Computed values

| Compound | Space group | System | Method | Calculated Eg^dir [eV] |
|---|---|---|---|---|
| gamma-Ca2SiO4 | Pnma | -1.5% biaxial strain in the (001) plane | DFT-r2SCAN | 4.947 |